{"formula": "low-cristobalite SiO2(101) (single-silanol coverage: 4.9 nm⁻²)", "case": "those unreacted O-H bonds that were held in place (4 per cell) around the step O-Ru(EtCp)* + N2H4 → O-Ru(NHNH2)* + EtCpH (earlier: Ru(EtCp)(dmpd) binds at O-H and loses dmpd as Hdmpd; dmpd = 2,4-dimethylpentadienyl), lateral cell size 1.6 nm²", "xc": "finite-field PBEsol", "remark": "not checked against measurements; another conformer than in r2SCAN+rVV10; each bond is taken as a local mode", "total IR intensity of their stretching modes before the reaction step (electric field normal to the surface) [km/mol]": 14}
{"formula": "monoclinic zirconia", "sg": "P2_1/c", "case": "technetium replacing zirconium, charge -3, spin 1, about C1 symmetry, nucleus: O with 2 Zr at 2.02 to 2.04 Å and 1 Tc at 2.03 Å, 2.03 Å from the atom with the most spin", "xc": "PBEsol on HSE06 geometries", "remark": "this charge is never the stable one; the ground state is unsure", "a_iso(¹⁷O) [MHz]": 0.15, "axial component of the ¹⁷O hyperfine tensor, (A∥ − A_iso)/2 [MHz]": -4.12, "¹⁷O nuclear quadrupole coupling e²Qq/h [MHz]": -1.67, "spin density integrated over the atom's Voronoi cell [electrons]": 0.060}
{"formula": "hydroxylated α-Al2O3(0001), with 15.3 bridging OH per nm²", "case": "reaction O-H* + B(NMe2)3 → O-B(NMe2)2* + HNMe2 (first ligand exchange), 1.37 nm² cell", "xc": "r2SCAN+rVV10", "remark": "so low a frequency is only rough", "transition-state ν_imag (lower bound) [cm-1]": 172}
{"formula": "InGaZnO4 (IGZO)", "sg": "P2/m", "case": "complex of a zinc-site vacancy and tin replacing gallium, no cation disorder, net spin moment per supercell 1 μB in charge state +2 and 0 μB in charge state +1", "xc": "DD-r2SCAN + one-dimensional multiphonon theory with HSE06 coupling", "remark": "one charge is never the lowest (negative U); from an extrapolated curve; such values missed their lab check badly, and real capture can be far faster", "direct MPE hole capture cross section at 300 K (initial charge +1) [cm²]": 1.3e-18}
{"formula": "amorphous InZnO_x (In/Zn = 1/5)", "case": "Zn atom (neighbours O at 1.86, 1.87 and 1.92 Å; nearest metal Zn at 2.75 Å; 2.21 Å from the defect) at an O vacancy (charge +2; the missing O was bonded to 4 Zn; nearest metals Zn at 2.2 Å, Zn at 2.2 Å, Zn at 2.3 Å, Zn at 2.6 Å and In at 2.9 Å)", "xc": "HSE06 ΔSCF on r2SCAN geometries", "remark": "not checked against measurements; a learned potential made the glass; without the cell's charged background, about 0.2 eV higher per unit of positive charge", "Zn 2p BE shift vs. mean Zn BE of the defect-free film [eV]": 0.76}
{"formula": "β-Si3N4 (0001) facet functionalized with NH2 at 6.0/nm² and NH at 6.0/nm²", "case": "N atom (in a molecule with no bond to the surface; bonded to 2 C and Si; accepting an H bond from N; one of 2 alike) of intact adsorbed SiH2(NEt2)2, 0.67 nm⁻² coverage", "xc": "r2SCAN ΔSCF on r2SCAN+rVV10 geometries", "remark": "not checked against measurements", "N 1s CLS vs. N bonded to 2 C and Si in gaseous SiH2[N(C2H5)2]2 [eV]": -0.82, "initial-state part of the N 1s shift (relative to N bonded to 2 C and Si in gaseous SiH2(NEt2)2) [eV]": 0.00, "final-state (screening) part of the N 1s shift (relative to N bonded to 2 C and Si in gaseous SiH2(NEt2)2) [eV]": -0.82}
{"formula": "NO adsorbed on the hydroxylated monoclinic HfO2 (001) surface (7.6 bridging OH/nm²)", "case": "molecular adsorption, coverage 0.95 nm⁻²", "xc": "ωB97M-V//r2SCAN+rVV10", "remark": "not checked against measurements", "binding energy to the surface (negative if bound) [eV]": -0.33}
{"formula": "the reactant complex of the gas-phase insertion SiH(CH3)3 + SiHCl → CH3SiH(CH3)SiHClCH3", "case": "singlet", "xc": "r2SCAN-D4//ωB97X-D3(BJ)", "remark": "not checked against measurements", "298 K enthalpy referenced to the isolated reactants [kJ mol⁻¹]": -56.5}
{"formula": "thermal ALD of TaSi2 on Si-terminated TaSi2(10-12) from TaH3Cp2, then SiCl4, then H2", "case": "doses: 10 Pa for 2 s then 100 Pa for 10 s then 100 Pa for 10 s, with 5 s purges", "xc": "a mean-field microkinetic model on optB88-vdW//rev-vdW-DF2 (worse than guessing on published processes)", "remark": "this model missed its lab check; the model has no sink for the precursor's carbon, so any that stays limits growth; saturation is unsure, as dense layers rebuild the surface; no growth of TaSi2, with solid C favoured; that may be false, as this functional puts deposition too far uphill", "net Si atom uptake per ALD cycle at 100 °C [atoms/nm²]": 0.00, "net Ta atom uptake per ALD cycle at 100 °C [atoms/nm²]": 0.00, "net Si atom uptake per ALD cycle at 200 °C [atoms/nm²]": 0.00, "net Ta atom uptake per ALD cycle at 200 °C [atoms/nm²]": 0.00}
{"formula": "single Au adatom on 3% biaxially tensile-strained Ru(0001)", "xc": "transition-state theory on RPBE with r2SCAN+rVV10's prefactor", "remark": "not checked against measurements", "per-path rate constant for hopping in the lowest-barrier direction at 25 °C [s⁻¹]": 2.5e+10, "per-path rate constant for hopping in the lowest-barrier direction at 100 °C [s⁻¹]": 5.4e+10}
{"formula": "amorphous In-Ga-Zn oxide (In:Ga:Zn = 2:3:1)", "case": "Ga atom (with a share of the trapped electrons; neighbours O at 1.83, 1.90 and 1.90 Å; nearest metal In at 2.59 Å; 2.18 Å from the defect) at an O vacancy (charge 0; the missing O was bonded to 2 In, 1 Ga and 1 Zn; nearest metals In at 1.9 Å, Ga at 2.2 Å, Zn at 2.4 Å, In at 2.8 Å and Ga at 3.5 Å)", "xc": "HSE06 on r2SCAN geometries", "remark": "such values missed their lab check; a learned potential made the glass", "C_Q (e²qQ/h) of ⁷¹Ga [MHz]": -16.9, "asymmetry parameter of the nuclear quadrupole interaction": 0.35}
{"formula": "Si at the grain boundary of a Σ5 (001) twist bicrystal of fcc Ir", "case": "replacing Ir, 1.35 solute atoms per nm²", "xc": "LAK + Landauer transport", "remark": "the same calculation in r2SCAN missed its lab check on pure metals' clean boundaries; may not be converged", "ΔγGB (specific resistance change from the clean GB) [fΩ m²]": 0.038, "resistance-area product [fΩ m²]": 0.662, "average electron reflection coefficient [%]": 56.9, "areal Landauer conductance [×10¹⁵ S/m²]": 0.8593}
{"formula": "amorphous multicomponent oxide with In, Ga and Zn cations in a mole ratio of 2:1:3", "case": "Zn atom (bonded to 4 O; 3.69 Å from the defect) at an O vacancy holding two H (charge +2; as one H on metal and a hydroxyl; the missing O was bonded to 4 In; nearest metals In at 2.2 Å, In at 2.2 Å, In at 2.5 Å, Zn at 3.0 Å and In at 3.1 Å)", "xc": "DFT (r2SCAN)", "remark": "such values missed their lab check; a learned potential made the glass; includes a lasting rearrangement of the glass", "⁶⁷Zn quadrupole coupling C_Q (eQV_zz/h) [MHz]": 26.6, "asymmetry parameter of the nuclear quadrupole interaction": 0.48}
{"formula": "Si(001) 2×1 surface without co-adsorbates", "case": "reaction SiHCl2* → SiHCl* + Cl* (decomposition of an adsorbed fragment; the group's Cl moves to a surface Si atom that is three or more bonds from its site, and its Si atom bonds to a surface Si atom that is two bonds from its site) at the two atoms of one dimer (Si-SiHCl2 and Si-H), 2.36 nm² slab cell", "xc": "transition-state theory on r2SCAN+rVV10", "remark": "this method missed its lab check on barriers; a state with two lone dangling bonds may have a lower, spin-polarized form; the reference surface relaxed to a lower form", "log10 of the rate constant in s⁻¹ at 400 °C": 7.9, "log10 of the rate constant in s⁻¹ at 600 °C": 8.9, "log10 of the rate constant in s⁻¹ at 800 °C": 9.6, "log10 of the rate constant in s⁻¹ at 1000 °C": 10.0}
{"formula": "amorphous GaZnO_x (Ga/Zn = 5/1)", "case": "Zn atom (neighbours O at 1.92, 1.97, 2.03, 2.10 and 2.37 Å; nearest metal Zn at 3.00 Å; 4.25 Å from the defect) at an O vacancy with two H 3.8 and 4.0 Å away (charge +1; as unbonded H and H on metal; the missing O was bonded to 3 Ga; the metals nearest to the vacant site are Ga at 1.7 Å, Ga at 2.1 Å, Ga at 2.5 Å, Ga at 3.0 Å and Ga at 3.4 Å)", "xc": "LAK on r2SCAN geometries", "remark": "a learned potential made the glass; the isotropic part lacks core polarization; this form is never the stable one in HSE06", "isotropic part of the ⁶⁷Zn hyperfine interaction [MHz]": 6.0, "smallest-magnitude ⁶⁷Zn A-tensor principal component [MHz]": 5.3, "⁶⁷Zn hyperfine principal value (intermediate in magnitude) [MHz]": 5.6, "largest-magnitude ⁶⁷Zn A-tensor principal component [MHz]": 7.1}
{"formula": "amorphous GaZnO_x (Ga/Zn = 1/1)", "case": "O atom (bonded to 2 Ga and 1 Zn; 3.61 Å from the defect) at an O vacancy with one H 2.4 Å away (charge -1; as H on metal; the missing O was bonded to 1 Ga and 2 Zn; the metals nearest to the vacant site are Ga at 1.4 Å, Zn at 1.6 Å, Zn at 1.7 Å, Ga at 3.3 Å and Ga at 3.4 Å)", "xc": "LAK on r2SCAN geometries", "remark": "such values missed their lab check; a learned potential made the glass; metals trap two of the electrons", "¹⁷O quadrupole coupling constant (C_Q) [MHz]": 5.02}